- tetragonal AlMnPd6 (P4/mmm): DFT (r2SCAN) (remark: without LO-TO splitting) highest Γ-point phonon frequency 230 1/cm
- cubic Sr6SnO8 (Fm-3m): rigid-ion Morse (force field) (remark: without LO-TO splitting) highest Γ-point phonon frequency 614 1/cm
- La4BiSbS4 (P4/mmm): DFT (PBEsol) (remark: without LO-TO splitting) highest Γ-point phonon frequency 308 1/cm
- cubic HgIn7 (Fm-3m): SevenNet-l3i5 (machine-learned potential) (remark: without LO-TO splitting) highest Γ-point phonon frequency 59 1/cm
- monoclinic MgSn2PbTe4 (P2/m): BEEF-vdW (remark: without LO-TO splitting) highest Γ-point phonon frequency 143 1/cm
- SiBi4Se7 (P-3m1): rVV10 (remark: without LO-TO splitting) highest Γ-point phonon frequency 221 1/cm
- tetragonal Ir4Pt5 (I4/mmm): PET-OMat-S (machine-learned potential) (remark: without LO-TO splitting) highest Γ-point phonon frequency 165 1/cm
- cubic MoRu2Zn (Fm-3m): hybrid DFT (HSE06) (remark: without LO-TO splitting) highest Γ-point phonon frequency 248 1/cm
- Lu2CN2O2 (P-3m1): SevenNet-l3i5 (machine-learned potential) (remark: without LO-TO splitting) highest Γ-point phonon frequency 2204 1/cm
- monoclinic CaWSe4 (P2/c): PET-MAD-S 1.6 (machine-learned potential) (remark: without LO-TO splitting) highest Γ-point phonon frequency 286 1/cm
- tetragonal Co2Pt2PdNi (P4mm): EAM (force field) (remark: without LO-TO splitting) highest Γ-point phonon frequency 250 1/cm
- tetragonal LiBSe2 (I-42d): PET-OMat-S (machine-learned potential) (remark: without LO-TO splitting) highest Γ-point phonon frequency 587 1/cm
- β-brass (CuZn), +1.5% biaxial strain in (111), no Poisson relaxation: PET-OMAD-S (machine-learned potential) (remark: without LO-TO splitting) highest Γ-point phonon frequency 201 1/cm
- MoCo4Pt (F-43m): DFT (PBEsol) (remark: without LO-TO splitting) highest Γ-point phonon frequency 421 1/cm
- YAg2Pb2 (I4/mmm): PET-OMAD-S (machine-learned potential) (remark: without LO-TO splitting) highest Γ-point phonon frequency 137 1/cm
- tetragonal Gd2InO2 (I4/mmm): PET-OMat-S (machine-learned potential) (remark: without LO-TO splitting) highest Γ-point phonon frequency 485 1/cm